{"compound": "amorphous Si3N4 with 4.3 NH2 and 4.3 NH per 100 Å² of surface", "system": "reaction [C2H3O2]* + Hf(NO3)4 → NO3* + [C2H3O2]Hf(NO3)3 at a full inhibitor layer of acetic acid (bound by AcOH + NH2* → C2H3O2* + NH3; 4.3 per nm²), supercell area 1.16 nm², p_gas = 10 Pa", "method": "transition-state theory on optB88-vdW//r2SCAN+rVV10", "remark": "not checked against measurements; from a constrained structure, not a true saddle; its edge-sharing tetrahedra may be unusually reactive; one patch of a glass that a learned potential made; the slab has a lower form; with estimated vibrations", "log10 of the rate constant of the reaction from the adsorbed state in s⁻¹ (250 °C)": -12.9}
{"compound": "non-crystalline SiO2 with 4.1 surface OH groups per square nanometer", "system": "reaction [C2F3O2]* + HfCl4 → Cl* + [C2F3O2]HfCl3 at a full inhibitor layer of CF3COOH (bound by CF3COOH + OH* → C2O2F3* + H2O; 3.4 per nm²), less one molecule per cell,, supercell area 1.45 nm², p_gas = 10 Pa", "method": "transition-state theory on ωB97M-V//r2SCAN+rVV10", "remark": "not checked against measurements; one patch of a glass that a learned potential made; the slab has a lower form; with estimated vibrations", "log10 of the rate constant of the reaction from the adsorbed state in s⁻¹ (250 °C)": -0.4}
{"compound": "amorphous WO3 with 4.1 OH per nm² (a model of tungsten's native oxide)", "system": "reaction C3H9OSi* + H2 → C3H10OSi + H* at a full inhibitor layer of (dimethylamino)trimethylsilane (bound by SiMe3(NMe2) + H* → SiC3H9* + C2H7N; 2.7 per nm²), 1.46 nm² cell, gas at 10 Pa", "method": "transition-state theory on optB88-vdW//r2SCAN+rVV10", "remark": "r2SCAN+rVV10 missed its lab check on layers' densities and losses; one patch of a glass that a learned potential made; with estimated vibrations", "log10 of the rate constant of the reaction from the adsorbed state in s⁻¹ (250 °C)": -12.6}
{"compound": "non-crystalline Al2O3 with 7.2 surface OH groups per square nanometer", "system": "reaction O-H* + MoCl5 → O-MoCl4* + HCl at a full inhibitor layer of methanesulfonic acid (bound by MeSO3H + OH* → CH3SO3* + H2O; 3.6 per nm²), supercell area 1.11 nm², p_gas = 10 Pa", "method": "transition-state theory on optB88-vdW//r2SCAN+rVV10", "remark": "not checked against measurements; a surface atom is drawn up, over an unknown barrier; an unconfirmed saddle; one patch of a glass that a learned potential made; other bonds change too; the slab has a lower form; with estimated vibrations", "log10 of the rate constant of the reaction from the adsorbed state in s⁻¹ (400 °C)": -0.2}
{"compound": "bare W(110)", "system": "reaction HfCp(NMe2)3 → Hf(C5H5)(NMe2)2* + NMe2* (HfCp(NMe2)3 = (cyclopentadienyl)tris(dimethylamido)hafnium) at a full inhibitor layer of butylamine (bound by BuNH2 → C4H10N* + ½ H2; 6.1 per nm²), less one molecule per cell,, 1.48 nm² cell, gas at 10 Pa", "method": "transition-state theory on optB88-vdW//r2SCAN+rVV10", "remark": "not checked against measurements; from a constrained structure, not a true saddle; with estimated vibrations", "log10 of the rate constant of the reaction from the adsorbed state in s⁻¹ (250 °C)": -63.7}
{"compound": "amorphous Ta2O5 with 4.7 OH per nm²", "system": "reaction O-[C4H12NSi]* + HfCl4 → O-HfCl3* + [C4H12NSi]Cl at a full inhibitor layer of bis(dimethylamino)dimethylsilane (bound by SiMe2(NMe2)2 + H* → SiC4H12N* + C2H7N; 3.1 per nm²), 1.27 nm² cell, gas at 10 Pa", "method": "transition-state theory on optB88-vdW//r2SCAN+rVV10", "remark": "not checked against measurements; one patch of a glass that a learned potential made; the slab has a lower form; with estimated vibrations", "log10 of the rate constant of the reaction from the adsorbed state in s⁻¹ (250 °C)": -6.2}
{"compound": "non-crystalline HfO2 with 6.7 surface OH groups per square nanometer", "system": "reaction Hf(NMe2)4 → HfC8H24N4(H)* (in which the surface's O-H bond parts, with what it took from the surface in brackets; Hf(NMe2)4 = tetrakis(dimethylamido)hafnium) at a full inhibitor layer of pyrrole (bound by pyrrole + OH* → C4H4N* + H2O; 3.3 per nm²), less one molecule per cell,, supercell area 1.19 nm², p_gas = 10 Pa", "method": "transition-state theory on ωB97M-V//r2SCAN+rVV10", "remark": "not checked against measurements; from a constrained structure, not a true saddle; one patch of a glass that a learned potential made; with estimated vibrations", "log10 of the rate constant of the reaction from the adsorbed state in s⁻¹ (250 °C)": 11.1}
{"compound": "NH2/OH/NH-terminated amorphous Si2N2O (1.7, 3.4 and 3.4 groups/nm², respectively)", "system": "reaction aniline → NHPh* + H* (by N-H scission, opening one of the surface's Si-N bonds), supercell area 1.18 nm², p_gas = 10 Pa", "method": "transition-state theory on HSE06-D3(BJ)//r2SCAN+rVV10", "remark": "r2SCAN+rVV10 missed its lab check on sticking probabilities; its edge-sharing tetrahedra may be unusually reactive; one patch of a glass that a learned potential made; the slab has a lower form; with estimated vibrations", "log10 of the rate constant of the reaction from the adsorbed state in s⁻¹ (250 °C)": -4.1}